DFT results

[r2SCAN+rVV10] monoclinic TiInAgTe₃ in P2₁/m: solar absorptance of an opaque sample = 55 %, luminous transmittance T_lum for a 10 nm thin film = 26 %, width of the hyperbolic region = 0.00 eV, interband ε2 averaged over 800–2500 nm = 13
[r2SCAN] cubic Fe₃Mg₄Yb₄H₂₂ in P-43m: solar absorptance of an opaque sample = 83 %, luminous transmittance T_lum for a 10 nm thin film = 81 %, interband ε2 averaged over 800–2500 nm = 4.2
[r2SCAN+rVV10] rhombohedral PaOBr₂ in R3m: solar absorptance of an opaque sample = 77 %, luminous transmittance T_lum for a 10 nm thin film = 96 %, width of the hyperbolic region = 0.22 eV, interband ε2 averaged over 800–2500 nm = 6.7
[r2SCAN] hexagonal AuScSi in P6₃mc: solar absorptance of an opaque sample = 49 %, luminous transmittance T_lum for a 10 nm thin film = 16 %, width of the hyperbolic region = 0.00 eV, interband ε2 averaged over 800–2500 nm = 15